Zr2Nb2Fe4As3P in Pm / r2SCAN meta-GGA / average bond length from P to its 9 closest atoms: 2.499 Å / average bond length from As to its 9 closest atoms: 2.561 Å
Nb4Rh4AsP3 in Pm / r2SCAN meta-GGA / average bond length from P to its 9 closest atoms: 2.550 Å / average bond length from As to its 9 closest atoms: 2.609 Å